## monoclinic HfO₂ [P2₁/c], Mg at the Hf position (MgHf), charge +1, 1 unpaired electron
hybrid DFT (HSE06) results
4th shortest Mg–O interatomic distance: 2.07 Å
Mg–O stretching force constant for the 4th nearest O atom: 1.9 eV/Å²
5th shortest Mg–O interatomic distance: 2.17 Å
Mg–O stretching force constant for the 5th nearest O atom: 0.0 eV/Å²
6th shortest Mg–O interatomic distance: 2.22 Å
Mg–O stretching force constant for the 6th nearest O atom: -0.7 eV/Å²